Calculated properties

Calculations on K2Cu5(OH)4Cl8·2H2O (Pc, monoclinic) with r2SCAN+U yield an energy above the convex hull of 1 meV atom⁻¹ and a mass per unit volume of 2.92 g/cm^3.
With r2SCAN, we obtain for MnMoAs2 (Pmn2_1, orthorhombic) a mean atoms-in-molecules (AIM) charge on Mo of 0.68 e, a mean atoms-in-molecules (AIM) charge on Mn of 0.80 e and a mean atoms-in-molecules (AIM) charge on As of -0.74 e.